Relaxed structures from a DFT study of these cases:
- an S vacancy with added F near the interface of h-BN on monolayer MoS2
- an S vacancy near the interface of h-BN on monolayer MoS2

They can include metastable forms and reference structures, such as a clean host or a free molecule. Learned potentials proposed many of the starting structures, and made any amorphous part.

A periodic cell (B126FMo26N126S52, net moment 1 μB), relaxed in HSE06+D3(BJ):
331
Lattice="11.4384 0 0 0 19.8119 0 0 0 16.3476" pbc="T T T"
S 1.415 0.001 1.498
S 9.778 0.766 1.501
S 6.691 1.546 1.511
S 3.619 2.299 1.518
S 0.536 3.056 1.502
S 8.89 3.825 1.524
S 5.818 4.587 1.532
S 2.753 5.348 1.516
S 11.08 6.117 1.516
S 8.007 6.87 1.535
S 4.94 7.63 1.533
S 1.858 8.392 1.53
S 10.207 9.155 1.533
S 7.132 9.909 1.536
S 4.057 10.667 1.534
S 0.974 11.43 1.534
S 9.332 12.188 1.535
S 6.254 12.943 1.532
S 3.172 13.7 1.528
S 0.092 14.464 1.531
S 8.456 15.223 1.528
S 5.375 15.982 1.519
S 2.288 16.737 1.509
S 10.655 17.512 1.519
S 7.58 18.268 1.506
S 4.509 19.053 1.503
Mo 8.006 0.251 3.018
Mo 4.937 1.024 3.041
Mo 1.853 1.781 3.035
Mo 10.218 2.543 3.039
Mo 0.978 4.844 3.024
Mo 5.817 17.774 3.037
Mo 2.744 18.53 3.014
Mo 11.096 19.305 3.035
Mo 7.137 3.312 3.056
Mo 4.058 4.067 3.055
Mo 9.33 5.594 3.059
Mo 6.253 6.358 3.068
Mo 3.178 7.119 3.059
Mo 0.093 7.882 3.059
Mo 8.451 8.642 3.07
Mo 5.375 9.402 3.07
Mo 2.296 10.163 3.067
Mo 10.652 10.924 3.069
Mo 7.573 11.682 3.07
Mo 4.494 12.442 3.067
Mo 1.415 13.204 3.066
Mo 9.773 13.964 3.066
Mo 6.693 14.724 3.06
Mo 3.613 15.484 3.05
Mo 0.531 16.249 3.053
Mo 8.898 17.009 3.051
S 9.749 0.755 4.537
S 0.545 3.08 4.541
S 1.44 19.789 4.534
S 6.7 1.521 4.569
S 3.611 2.284 4.579
S 8.901 3.809 4.588
S 5.814 4.574 4.593
S 2.729 5.334 4.58
S 11.099 6.095 4.581
S 8.013 6.861 4.6
S 4.932 7.623 4.601
S 1.856 8.383 4.595
S 10.214 9.146 4.601
S 7.132 9.909 4.605
S 4.055 10.67 4.603
S 0.977 11.432 4.602
S 9.333 12.192 4.604
S 6.253 12.952 4.6
S 3.174 13.716 4.595
S 0.095 14.478 4.596
S 8.454 15.237 4.592
S 5.371 16.002 4.581
S 2.297 16.768 4.572
S 10.657 17.53 4.582
S 7.575 18.291 4.566
S 4.492 19.047 4.56
F 0.102 1.26 6.274
B 0.105 1.252 7.749
N 5.554 3.141 7.949
B 5.824 4.554 7.928
N 7.185 5.029 7.931
N 4.735 5.5 7.915
B 7.458 6.441 7.925
B 5.005 6.912 7.902
N 6.368 7.385 7.889
N 3.914 7.855 7.912
B 9.091 8.326 7.946
B 6.64 8.798 7.881
B 4.187 9.268 7.889
N 8.002 9.27 7.899
B 1.736 9.738 7.937
N 5.549 9.741 7.859
N 3.097 10.212 7.897
B 10.724 10.21 7.938
N 0.647 10.682 7.929
B 8.274 10.684 7.886
B 5.822 11.156 7.856
N 9.635 11.154 7.901
B 3.371 11.627 7.876
N 7.184 11.627 7.857
B 0.92 12.097 7.893
N 4.732 12.1 7.857
N 2.282 12.569 7.876
B 9.907 12.569 7.886
B 7.456 13.043 7.879
N 11.269 13.039 7.88
B 5.005 13.516 7.886
N 8.818 13.512 7.883
B 2.555 13.986 7.89
N 6.367 13.987 7.898
B 0.104 14.457 7.894
N 3.917 14.459 7.905
N 1.467 14.926 7.899
B 9.09 14.929 7.917
B 6.64 15.403 7.943
N 10.452 15.396 7.916
B 4.189 15.877 7.948
B 5.012 0.31 8.006
N 8.823 0.307 8.028
N 6.374 0.779 7.992
N 3.928 1.252 8.024
B 6.644 2.196 7.983
B 4.192 2.667 7.993
N 7.998 2.671 8.012
N 3.108 3.615 8.005
N 0.65 4.081 8.029
B 8.275 4.083 7.992
N 9.632 4.561 8.028
B 3.373 5.024 7.963
B 0.919 5.487 8.005
N 2.282 5.969 7.974
B 9.908 5.968 8.001
N 11.27 6.44 8.006
N 8.819 6.915 7.958
B 2.553 7.38 7.955
B 0.103 7.851 7.99
N 1.464 8.326 7.974
N 10.453 8.797 7.972
N 8.001 15.87 7.953
B 1.738 16.345 7.951
N 5.552 16.345 7.971
N 3.101 16.816 7.962
B 10.726 16.815 7.979
N 0.65 17.278 7.997
B 8.276 17.288 7.994
B 5.825 17.763 7.994
N 9.634 17.751 8.02
B 3.369 18.238 7.995
N 7.187 18.231 8.002
B 0.911 18.706 8.048
N 4.737 18.704 8
N 2.284 19.176 8.02
B 7.468 19.651 8.007
B 2.554 0.791 8.059
N 1.491 1.73 8.107
B 9.102 1.732 8.06
N 10.437 2.21 8.114
B 1.744 3.127 8.055
B 10.719 3.6 8.067
B 9.923 19.172 8.059
N 11.268 19.622 8.102
N 6.642 8.798 11.248
B 10.455 8.798 11.25
N 4.191 9.27 11.245
B 8.004 9.27 11.246
N 1.74 9.742 11.244
B 5.553 9.742 11.242
B 3.102 10.214 11.241
N 10.727 10.214 11.244
B 0.651 10.686 11.242
N 8.276 10.685 11.241
N 5.825 11.157 11.239
B 9.638 11.157 11.241
N 3.374 11.629 11.24
B 7.187 11.629 11.239
N 0.923 12.101 11.243
B 4.736 12.101 11.239
B 2.285 12.573 11.242
N 9.91 12.572 11.244
N 7.459 13.044 11.242
B 11.272 13.045 11.246
N 5.008 13.515 11.242
B 8.821 13.516 11.246
N 2.557 13.987 11.249
B 6.37 13.988 11.244
B 3.919 14.46 11.248
N 5.007 0.307 11.291
B 8.821 0.308 11.297
N 2.556 0.779 11.305
B 6.369 0.779 11.291
N 0.105 1.251 11.319
B 3.917 1.25 11.295
B 1.465 1.722 11.297
N 9.092 1.722 11.309
N 6.641 2.194 11.297
B 10.456 2.193 11.298
N 4.19 2.666 11.297
B 8.004 2.665 11.297
N 1.739 3.138 11.306
B 5.552 3.136 11.29
B 3.1 3.608 11.292
N 10.727 3.61 11.305
B 0.65 4.08 11.294
N 8.275 4.081 11.294
N 5.824 4.553 11.284
B 9.638 4.551 11.289
N 3.374 5.025 11.283
B 7.187 5.023 11.28
N 0.923 5.497 11.284
B 4.735 5.495 11.274
B 2.284 5.967 11.273
N 9.91 5.968 11.278
N 7.459 6.44 11.268
B 11.272 6.439 11.271
N 5.008 6.911 11.262
B 8.821 6.91 11.264
N 2.557 7.384 11.26
B 6.37 7.382 11.257
N 0.106 7.856 11.258
B 3.918 7.854 11.254
B 1.468 8.326 11.252
N 9.093 8.327 11.253
N 0.106 14.459 11.256
B 1.468 14.932 11.258
N 9.093 14.931 11.257
N 6.642 15.402 11.253
B 10.455 15.404 11.263
N 4.191 15.874 11.258
B 8.004 15.875 11.26
N 1.74 16.345 11.273
B 5.552 16.346 11.258
B 3.101 16.818 11.269
N 10.727 16.817 11.281
B 0.65 17.291 11.282
N 8.276 17.289 11.276
N 5.824 17.76 11.271
B 9.638 17.763 11.284
N 3.374 18.232 11.284
B 7.186 18.233 11.277
N 0.923 18.704 11.301
B 4.735 18.704 11.279
B 2.283 19.177 11.293
N 9.909 19.176 11.303
N 7.458 19.647 11.293
B 11.272 19.65 11.295
B 0.922 5.497 14.547
B 9.911 5.969 14.549
N 11.272 6.441 14.517
B 2.555 7.384 14.543
B 0.105 7.855 14.505
N 1.466 8.327 14.512
B 9.094 8.326 14.547
N 10.454 8.798 14.515
B 1.738 9.741 14.541
B 10.726 10.212 14.542
N 0.649 10.684 14.549
B 6.642 15.404 14.541
B 4.192 15.875 14.541
N 5.553 16.346 14.512
B 8.275 17.291 14.545
B 5.825 17.761 14.506
B 3.374 18.233 14.549
N 7.186 18.233 14.518
N 4.736 18.704 14.52
B 5.007 0.307 14.554
N 8.819 0.307 14.595
B 2.557 0.779 14.606
N 6.369 0.779 14.565
B 0.105 1.251 14.634
N 3.919 1.25 14.595
N 1.468 1.723 14.637
B 9.093 1.723 14.615
B 6.641 2.194 14.604
N 10.454 2.195 14.636
B 4.19 2.666 14.613
N 8.003 2.666 14.621
B 1.739 3.139 14.613
N 5.552 3.138 14.625
N 3.101 3.611 14.618
B 10.727 3.611 14.603
N 0.651 4.083 14.591
B 8.277 4.082 14.612
B 5.825 4.553 14.626
N 9.639 4.554 14.591
B 3.373 5.026 14.596
N 7.187 5.025 14.622
N 4.735 5.497 14.617
N 2.284 5.97 14.555
B 7.46 6.44 14.597
B 5.007 6.912 14.604
N 8.822 6.912 14.558
N 6.37 7.383 14.61
N 3.917 7.856 14.58
B 6.642 8.798 14.605
B 4.189 9.27 14.592
N 8.004 9.269 14.585
N 5.552 9.742 14.62
N 3.1 10.213 14.579
B 8.276 10.685 14.592
B 5.824 11.157 14.619
N 9.637 11.156 14.578
B 3.373 11.629 14.599
N 7.187 11.629 14.618
B 0.922 12.099 14.586
N 4.735 12.101 14.616
N 2.284 12.572 14.601
B 9.909 12.572 14.597
B 7.459 13.045 14.6
N 11.271 13.043 14.606
B 5.008 13.517 14.589
N 8.82 13.516 14.602
B 2.557 13.988 14.596
N 6.37 13.989 14.579
B 0.105 14.459 14.613
N 3.919 14.46 14.576
N 1.468 14.931 14.608
B 9.092 14.932 14.588
N 10.454 15.403 14.61
N 8.003 15.875 14.551
B 1.741 16.346 14.591
N 3.102 16.817 14.554
B 10.726 16.819 14.603
N 0.651 17.289 14.612
N 9.636 17.762 14.586
B 0.923 18.705 14.612
N 2.285 19.175 14.594
B 9.909 19.177 14.602
B 7.458 19.648 14.552
N 11.271 19.648 14.635

A periodic cell (B126FMo26N126S52, net moment 1 μB), relaxed in HSE06+D3(BJ):
331
Lattice="11.4384 0 0 0 19.8119 0 0 0 16.3476" pbc="T T T"
S 4.999 0.203 1.522
S 1.942 0.964 1.515
S 10.283 1.724 1.501
S 7.187 2.498 1.517
S 4.128 3.254 1.53
S 1.073 4.028 1.504
S 9.389 4.801 1.504
S 6.32 5.542 1.532
S 3.256 6.304 1.53
S 0.17 7.069 1.528
S 8.52 7.832 1.531
S 5.447 8.583 1.537
S 2.367 9.344 1.536
S 10.723 10.108 1.536
S 7.645 10.867 1.538
S 4.566 11.626 1.538
S 1.483 12.386 1.535
S 9.843 13.148 1.534
S 6.767 13.91 1.534
S 3.685 14.671 1.531
S 0.603 15.421 1.521
S 8.963 16.188 1.523
S 5.882 16.949 1.52
S 2.813 17.722 1.52
S 11.165 18.466 1.502
S 8.073 19.233 1.503
Mo 0.172 0.434 3.03
Mo 8.508 1.203 3.03
Mo 10.733 3.536 3.004
Mo 1.048 17.202 3.042
Mo 9.403 17.972 3.042
Mo 6.315 18.731 3.043
Mo 5.444 1.98 3.06
Mo 2.366 2.741 3.056
Mo 7.643 4.267 3.057
Mo 4.565 5.029 3.067
Mo 1.495 5.796 3.056
Mo 9.842 6.561 3.056
Mo 6.766 7.314 3.068
Mo 3.688 8.075 3.07
Mo 0.607 8.839 3.067
Mo 8.964 9.6 3.07
Mo 5.886 10.359 3.072
Mo 2.805 11.121 3.071
Mo 11.163 11.883 3.07
Mo 8.086 12.645 3.07
Mo 5.006 13.406 3.068
Mo 1.924 14.165 3.063
Mo 10.284 14.928 3.062
Mo 7.205 15.691 3.061
Mo 4.125 16.452 3.058
Mo 3.244 19.504 3.056
S 10.273 1.681 4.509
S 5.005 0.193 4.589
S 1.92 0.96 4.585
S 7.208 2.484 4.587
S 4.122 3.246 4.596
S 1.043 4.015 4.577
S 9.411 4.776 4.577
S 6.327 5.532 4.599
S 3.246 6.297 4.601
S 0.167 7.058 4.593
S 8.528 7.821 4.6
S 5.447 8.579 4.605
S 2.364 9.342 4.603
S 10.724 10.106 4.603
S 7.647 10.867 4.605
S 4.565 11.63 4.604
S 1.483 12.393 4.602
S 9.845 13.156 4.602
S 6.768 13.919 4.601
S 3.684 14.68 4.597
S 0.606 15.44 4.592
S 8.967 16.207 4.592
S 5.883 16.964 4.591
S 2.801 17.722 4.587
S 11.178 18.462 4.563
S 8.06 19.235 4.563
F 10.04 0.752 5.941
B 4.847 0.006 7.947
N 3.755 0.948 7.946
B 4.03 2.362 7.941
N 5.393 2.833 7.94
N 2.938 3.305 7.947
B 5.665 4.247 7.922
B 3.211 4.719 7.91
N 7.027 4.718 7.948
N 4.574 5.191 7.882
N 2.122 5.663 7.909
B 7.298 6.133 7.914
N 11.11 6.134 7.945
B 4.847 6.607 7.881
N 8.66 6.606 7.917
B 2.395 7.078 7.891
N 6.209 7.079 7.884
B 11.382 7.549 7.898
N 3.757 7.551 7.884
N 1.306 8.022 7.889
B 8.931 8.021 7.889
B 6.48 8.495 7.9
N 10.293 8.494 7.878
B 4.03 8.967 7.918
N 7.842 8.967 7.891
B 1.579 9.438 7.905
N 5.391 9.439 7.931
N 2.941 9.91 7.937
B 10.566 9.91 7.879
N 0.49 10.382 7.896
B 8.114 10.382 7.903
N 9.476 10.854 7.884
N 7.024 11.326 7.943
B 0.762 11.797 7.915
B 9.748 12.27 7.893
B 7.296 12.741 7.941
N 11.111 12.741 7.896
N 8.658 13.213 7.908
B 11.383 14.157 7.906
N 1.306 14.628 7.926
B 8.931 14.629 7.911
B 6.48 15.1 7.944
N 10.293 15.101 7.904
B 4.029 15.571 7.947
N 7.841 15.572 7.927
B 1.577 16.044 7.938
N 5.39 16.043 7.939
N 2.939 16.515 7.936
B 5.664 17.459 7.939
B 3.211 17.931 7.941
N 4.574 18.402 7.928
B 2.392 0.478 8
N 6.21 0.476 7.993
B 6.484 1.89 8.006
B 1.577 2.834 8.03
B 8.116 3.776 8.037
B 0.76 5.19 7.967
B 9.748 5.661 7.971
B 5.663 10.854 7.959
B 3.213 11.326 7.966
N 4.574 11.797 7.989
N 2.124 12.269 7.956
B 4.846 13.212 7.982
B 2.396 13.684 7.954
N 6.207 13.684 7.965
N 3.757 14.155 7.973
B 10.565 16.517 7.957
N 0.488 16.988 7.965
B 8.115 16.988 7.968
N 9.476 17.461 8.007
N 7.026 17.931 7.975
B 0.758 18.405 8.038
N 2.121 18.874 7.986
B 7.301 19.346 8.046
N 1.304 1.42 8.078
N 7.845 2.361 8.087
B 10.566 3.305 8.14
N 0.488 3.778 8.054
N 9.477 4.249 8.06
B 9.749 18.875 8.123
N 8.656 0.003 8.175
B 11.38 0.95 8.183
B 8.935 1.42 8.189
N 11.113 19.342 8.166
N 10.295 1.899 8.272
N 6.482 8.501 11.249
N 4.031 8.972 11.246
B 7.844 8.973 11.249
N 1.58 9.444 11.247
B 5.393 9.444 11.245
B 2.941 9.916 11.245
N 10.567 9.916 11.247
B 0.49 10.388 11.246
N 8.116 10.388 11.246
N 5.665 10.859 11.244
B 9.478 10.859 11.247
N 3.214 11.331 11.244
B 7.027 11.331 11.246
N 0.762 11.803 11.247
B 4.576 11.803 11.245
B 2.124 12.275 11.248
N 4.848 13.218 11.25
N 4.848 0.01 11.303
B 8.66 0.01 11.33
N 2.397 0.481 11.313
B 6.209 0.481 11.312
B 3.758 0.953 11.303
N 11.385 0.953 11.337
B 1.307 1.425 11.32
N 8.932 1.425 11.336
N 6.481 1.897 11.31
B 10.295 1.897 11.33
N 4.031 2.368 11.296
B 7.843 2.368 11.318
N 1.58 2.84 11.308
B 5.392 2.84 11.295
B 2.941 3.312 11.293
N 10.567 3.313 11.321
B 0.49 3.784 11.305
N 8.116 3.784 11.304
N 5.665 4.255 11.282
B 9.478 4.256 11.303
N 3.214 4.727 11.277
B 7.027 4.727 11.284
N 0.763 5.199 11.285
B 4.575 5.199 11.271
B 2.124 5.671 11.273
N 9.75 5.671 11.283
N 7.299 6.142 11.269
B 11.112 6.143 11.275
N 4.848 6.614 11.259
B 8.661 6.614 11.268
N 2.397 7.086 11.258
B 6.21 7.086 11.258
B 3.759 7.557 11.253
N 11.384 7.558 11.259
B 1.307 8.029 11.254
N 8.933 8.029 11.255
B 10.295 8.501 11.253
N 9.75 12.275 11.25
N 7.299 12.746 11.25
B 11.112 12.746 11.253
B 8.661 13.218 11.255
N 2.397 13.69 11.254
B 6.21 13.69 11.255
B 3.759 14.162 11.257
N 11.384 14.161 11.264
B 1.308 14.633 11.266
N 8.933 14.633 11.269
N 6.482 15.105 11.267
B 10.295 15.105 11.276
N 4.031 15.577 11.268
B 7.844 15.577 11.277
N 1.58 16.048 11.281
B 5.393 16.048 11.274
B 2.942 16.52 11.281
N 10.567 16.52 11.298
B 0.491 16.992 11.3
N 8.116 16.991 11.299
N 5.665 17.463 11.29
B 9.478 17.463 11.311
N 3.214 17.935 11.295
B 7.027 17.935 11.304
N 0.763 18.406 11.319
B 4.575 18.407 11.296
B 2.125 18.878 11.309
N 9.75 18.878 11.333
N 7.298 19.35 11.321
B 11.112 19.35 11.33
B 11.385 0.96 14.547
B 8.935 1.431 14.54
N 10.296 1.903 14.516
B 10.568 3.317 14.522
N 0.49 3.789 14.542
N 9.479 4.26 14.532
B 5.666 10.866 14.528
B 3.216 11.337 14.521
N 7.027 11.337 14.545
N 4.577 11.808 14.497
N 2.126 12.279 14.533
B 4.849 13.223 14.509
B 2.398 13.694 14.542
N 6.21 13.695 14.531
N 3.759 14.166 14.522
B 4.849 0.016 14.63
N 8.663 0.016 14.571
B 2.397 0.488 14.605
N 6.212 0.487 14.614
N 3.759 0.959 14.625
N 1.308 1.432 14.565
B 6.485 1.902 14.595
B 4.032 2.374 14.62
N 7.846 2.373 14.552
B 1.58 2.846 14.568
N 5.394 2.845 14.618
N 2.941 3.318 14.607
B 8.118 3.788 14.556
B 5.667 4.26 14.618
B 3.214 4.732 14.619
N 7.029 4.731 14.595
B 0.763 5.204 14.576
N 4.577 5.204 14.637
N 2.124 5.676 14.61
B 9.751 5.675 14.568
B 7.3 6.147 14.604
N 11.112 6.147 14.581
B 4.849 6.62 14.624
N 8.662 6.618 14.596
B 2.398 7.091 14.611
N 6.211 7.091 14.618
N 3.76 7.564 14.612
B 11.385 7.562 14.606
N 1.309 8.035 14.607
B 8.934 8.034 14.609
B 6.483 8.507 14.593
N 10.296 8.506 14.617
B 4.032 8.979 14.572
N 7.844 8.979 14.6
B 1.582 9.45 14.585
N 5.394 9.451 14.558
N 2.943 9.922 14.55
B 10.569 9.922 14.611
N 0.493 10.393 14.592
B 8.116 10.394 14.586
N 9.478 10.865 14.605
B 0.765 11.808 14.575
B 9.751 12.28 14.603
B 7.299 12.752 14.553
N 11.114 12.751 14.601
N 8.661 13.223 14.593
B 11.386 14.166 14.608
N 1.309 14.637 14.586
B 8.933 14.638 14.614
B 6.482 15.109 14.572
N 10.296 15.11 14.634
B 4.031 15.58 14.566
N 7.843 15.581 14.61
B 1.581 16.053 14.605
N 5.393 16.052 14.581
N 2.942 16.524 14.6
B 10.568 16.525 14.631
N 0.492 16.997 14.627
B 8.117 16.997 14.621
B 5.666 17.468 14.616
N 9.479 17.47 14.626
B 3.214 17.94 14.622
N 7.028 17.94 14.621
B 0.763 18.413 14.608
N 4.576 18.412 14.633
N 2.125 18.885 14.618
B 9.752 18.885 14.59
B 7.301 19.356 14.604
N 11.113 19.357 14.578

A periodic cell (B126FMo26N126S52, charge -1), relaxed in HSE06+D3(BJ):
331
Lattice="11.4384 0 0 0 19.8119 0 0 0 16.3476" pbc="T T T"
S 1.859 0.287 1.507
S 10.216 1.042 1.495
S 7.134 1.809 1.515
S 4.061 2.571 1.523
S 0.997 3.333 1.506
S 9.323 4.101 1.507
S 6.251 4.854 1.528
S 3.183 5.615 1.527
S 0.101 6.379 1.523
S 8.45 7.143 1.526
S 5.375 7.899 1.53
S 2.3 8.659 1.528
S 10.656 9.423 1.528
S 7.575 10.183 1.529
S 4.497 10.939 1.525
S 1.415 11.698 1.521
S 9.774 12.465 1.523
S 6.7 13.223 1.52
S 3.618 13.981 1.51
S 0.53 14.737 1.498
S 8.898 15.513 1.509
S 5.822 16.265 1.494
S 2.749 17.048 1.491
S 11.093 17.808 1.491
S 8.021 18.571 1.492
S 4.931 19.348 1.498
Mo 8.458 0.534 3.036
Mo 5.38 1.296 3.05
Mo 2.299 2.056 3.049
Mo 10.66 2.829 3.016
Mo 1.856 13.482 3.043
Mo 10.215 14.249 3.046
Mo 7.139 15.01 3.043
Mo 4.059 15.77 3.03
Mo 0.984 16.528 3.006
Mo 9.337 17.298 3.032
Mo 6.248 18.057 3.009
Mo 3.176 18.824 3.034
Mo 0.098 19.584 3.033
Mo 7.576 3.58 3.053
Mo 4.497 4.343 3.062
Mo 1.421 5.105 3.053
Mo 9.775 5.869 3.052
Mo 6.694 6.63 3.063
Mo 3.617 7.391 3.063
Mo 0.539 8.154 3.059
Mo 8.895 8.916 3.062
Mo 5.816 9.676 3.062
Mo 2.737 10.437 3.059
Mo 11.096 11.201 3.058
Mo 8.016 11.962 3.058
Mo 4.937 12.721 3.052
S 10.227 1.074 4.545
S 11.124 17.779 4.54
S 7.982 18.556 4.542
S 1.852 0.272 4.578
S 7.144 1.794 4.586
S 4.057 2.557 4.59
S 0.971 3.32 4.576
S 9.345 4.08 4.576
S 6.258 4.846 4.594
S 3.175 5.609 4.594
S 0.098 6.371 4.587
S 8.457 7.135 4.593
S 5.375 7.899 4.597
S 2.298 8.662 4.595
S 10.658 9.426 4.593
S 7.576 10.187 4.595
S 4.496 10.949 4.591
S 1.417 11.714 4.587
S 9.777 12.478 4.588
S 6.697 13.238 4.585
S 3.615 14.001 4.575
S 0.54 14.769 4.568
S 8.899 15.529 4.579
S 5.816 16.29 4.564
S 2.732 17.041 4.558
S 4.941 19.32 4.568
F 9.776 19.078 6.293
B 9.776 19.084 7.757
B 4.056 2.576 7.93
N 5.416 3.052 7.936
N 2.966 3.523 7.917
B 5.689 4.463 7.926
B 3.236 4.934 7.901
N 4.598 5.408 7.891
N 2.145 5.878 7.912
B 7.322 6.348 7.946
B 4.871 6.82 7.88
B 2.417 7.291 7.886
N 6.233 7.293 7.9
N 3.78 7.764 7.858
B 11.405 7.761 7.934
N 1.328 8.235 7.895
B 8.955 8.233 7.936
B 6.504 8.706 7.884
N 10.316 8.705 7.928
B 4.052 9.179 7.851
N 7.866 9.177 7.901
B 1.601 9.649 7.871
N 5.415 9.65 7.855
N 2.963 10.123 7.853
B 10.589 10.12 7.889
N 0.513 10.592 7.874
B 8.138 10.592 7.882
B 5.687 11.067 7.873
N 9.5 11.062 7.878
B 3.236 11.54 7.881
N 7.049 11.535 7.879
B 0.786 12.01 7.886
N 4.598 12.01 7.894
N 2.148 12.482 7.903
B 9.773 12.48 7.89
N 11.136 12.949 7.899
B 7.321 12.953 7.912
B 4.87 13.427 7.939
N 8.683 13.419 7.916
B 2.42 13.901 7.947
B 4.876 0.219 7.989
B 2.424 0.689 7.999
N 6.23 0.694 8.02
N 3.786 1.164 7.957
N 1.34 1.638 8.013
B 6.507 2.105 7.995
N 10.319 2.104 8.034
N 7.864 2.584 8.033
B 1.604 3.046 7.965
B 10.589 3.509 8.006
N 0.513 3.992 7.977
B 8.139 3.99 8.002
N 9.501 4.463 8.01
N 7.05 4.938 7.961
B 0.784 5.402 7.954
B 9.772 5.873 7.99
N 11.134 6.349 7.973
N 8.683 6.82 7.974
N 6.231 13.894 7.951
N 3.783 14.368 7.973
B 11.407 14.369 7.953
N 1.332 14.839 7.97
B 8.957 14.838 7.981
B 6.507 15.312 7.996
N 10.319 15.301 8.004
B 4.056 15.788 7.999
N 7.865 15.773 8.026
B 1.599 16.263 8.002
N 5.418 16.255 8.011
N 2.968 16.727 8.011
N 0.515 17.199 8.033
B 5.701 17.674 8.014
B 3.243 18.145 8.015
N 7.055 18.142 8.037
N 4.605 18.614 8.003
N 2.16 19.087 8.037
N 8.669 0.233 8.125
B 11.413 1.147 8.063
B 8.95 1.621 8.071
B 10.58 16.73 8.062
B 8.155 17.196 8.071
N 9.499 17.644 8.129
B 0.784 18.627 8.071
B 7.335 19.567 8.066
N 11.161 19.566 8.126
B 2.147 5.882 11.248
N 7.322 6.355 11.246
B 11.135 6.354 11.245
N 4.871 6.826 11.241
B 8.684 6.826 11.242
N 2.42 7.298 11.238
B 6.233 7.298 11.238
B 3.782 7.769 11.235
N 11.408 7.771 11.237
B 1.331 8.242 11.234
N 8.956 8.242 11.236
N 6.505 8.713 11.234
B 10.318 8.714 11.234
N 4.054 9.185 11.232
B 7.867 9.185 11.233
N 1.603 9.657 11.232
B 5.416 9.657 11.232
B 2.965 10.129 11.231
N 10.591 10.129 11.235
B 0.514 10.601 11.235
N 8.139 10.601 11.236
N 5.688 11.072 11.235
B 9.501 11.073 11.239
N 3.237 11.543 11.235
B 7.05 11.545 11.239
N 0.786 12.015 11.242
B 4.599 12.016 11.237
B 2.148 12.488 11.241
N 4.871 13.43 11.247
N 4.87 0.222 11.294
B 8.685 0.22 11.295
N 2.419 0.694 11.295
B 6.233 0.692 11.293
B 3.78 1.164 11.287
N 11.407 1.166 11.304
B 1.328 1.636 11.289
N 8.956 1.638 11.303
N 6.504 2.109 11.29
B 10.317 2.107 11.291
N 4.053 2.581 11.28
B 7.867 2.579 11.285
N 1.603 3.053 11.28
B 5.416 3.051 11.275
B 2.964 3.523 11.27
N 10.59 3.525 11.28
B 0.513 3.995 11.269
N 8.139 3.996 11.274
N 5.688 4.468 11.263
B 9.501 4.467 11.266
N 3.237 4.939 11.256
B 7.05 4.938 11.259
N 0.786 5.412 11.254
B 4.599 5.41 11.251
N 9.773 5.884 11.252
N 9.773 12.487 11.25
N 7.322 12.959 11.251
B 11.135 12.96 11.251
B 8.684 13.432 11.257
N 2.42 13.902 11.252
B 6.233 13.903 11.254
B 3.781 14.375 11.253
N 11.407 14.373 11.268
B 1.33 14.847 11.264
N 8.956 14.845 11.277
N 6.505 15.317 11.272
B 10.318 15.319 11.278
N 4.053 15.788 11.267
B 7.867 15.791 11.279
N 1.602 16.26 11.28
B 5.415 16.261 11.273
B 2.963 16.733 11.275
N 10.59 16.732 11.298
B 0.512 17.205 11.289
N 8.138 17.204 11.3
N 5.687 17.675 11.289
B 9.5 17.678 11.291
N 3.236 18.147 11.287
B 7.05 18.148 11.293
N 0.785 18.618 11.303
B 4.598 18.619 11.287
B 2.145 19.09 11.291
N 9.772 19.091 11.317
N 7.321 19.562 11.306
B 11.132 19.561 11.294
B 10.587 3.528 14.541
N 0.51 4.001 14.547
B 8.138 3.999 14.541
N 9.499 4.471 14.506
N 7.048 4.942 14.546
B 0.782 5.415 14.537
B 9.77 5.885 14.495
B 7.32 6.357 14.535
N 11.131 6.358 14.502
N 8.681 6.829 14.5
B 11.403 7.772 14.531
B 8.953 8.243 14.529
N 10.314 8.715 14.535
B 4.868 13.435 14.534
B 2.418 13.906 14.531
N 6.229 13.906 14.542
N 3.779 14.377 14.5
N 1.329 14.848 14.538
B 6.501 15.322 14.536
B 4.051 15.793 14.492
B 1.601 16.264 14.533
N 5.412 16.264 14.503
N 2.962 16.735 14.5
B 5.684 17.679 14.538
B 3.234 18.15 14.537
N 4.595 18.621 14.546
B 4.868 0.224 14.591
N 8.681 0.226 14.624
B 2.417 0.696 14.602
N 6.23 0.697 14.608
N 3.779 1.168 14.612
B 11.404 1.169 14.605
N 1.328 1.641 14.607
B 8.954 1.641 14.596
B 6.503 2.112 14.604
N 10.316 2.114 14.583
B 4.051 2.584 14.618
N 7.865 2.585 14.581
B 1.599 3.056 14.591
N 5.414 3.056 14.611
N 2.961 3.528 14.61
B 5.687 4.471 14.588
B 3.234 4.943 14.598
N 4.596 5.414 14.599
N 2.144 5.887 14.572
B 4.869 6.829 14.594
B 2.416 7.301 14.584
N 6.231 7.3 14.57
N 3.778 7.773 14.608
N 1.326 8.244 14.569
B 6.503 8.715 14.58
B 4.051 9.188 14.61
N 7.864 9.187 14.563
B 1.599 9.659 14.59
N 5.413 9.659 14.606
N 2.961 10.132 14.607
B 10.586 10.13 14.576
N 0.51 10.603 14.589
B 8.136 10.603 14.588
B 5.685 11.076 14.592
N 9.497 11.074 14.595
B 3.234 11.548 14.582
N 7.046 11.547 14.593
B 0.784 12.019 14.588
N 4.596 12.02 14.571
N 2.146 12.491 14.566
B 9.77 12.49 14.606
B 7.318 12.963 14.582
N 11.133 12.962 14.598
N 8.68 13.434 14.602
B 11.406 14.378 14.581
B 8.953 14.85 14.596
N 10.316 15.32 14.599
N 7.863 15.793 14.575
B 10.588 16.736 14.599
N 0.512 17.206 14.575
B 8.136 17.208 14.591
N 9.498 17.678 14.62
N 7.045 18.15 14.58
B 0.784 18.622 14.591
N 2.145 19.093 14.577
B 9.771 19.094 14.623
B 7.319 19.565 14.605
N 11.133 19.566 14.622
